Q: What does r2SCAN give for Nb GB diffusion in bcc Mo (along the Σ3(111)[1-10] STGB) (remark: this method missed its lab check)?
A: The activation energy for diffusion along [1-10] (including any defect formation energy) is 2.32 eV, the activation energy for diffusion along [11-2] (including any defect formation energy) is 2.32 eV, the activation energy in the easiest direction minus the bulk value is -2.12 eV and the segregation-corrected activation energy difference, Qgb + E_seg − Q_bulk (easiest direction) is -2.17 eV.